Task: estimate the DFT-HSE06 result for Ba$_{3}$BeN$_{2}$O (P4/mmm).
Answer: bulk modulus 68 GPa